Task: estimate the r²SCAN result for monoclinic Sc4As2PS (P2/m).
Answer: highest phonon energy 41 meV

Q: What does PBEsol + SOC give for hexagonal Zr2HfB6 (P6/mmm)?
A: The highest phonon energy is 100 meV.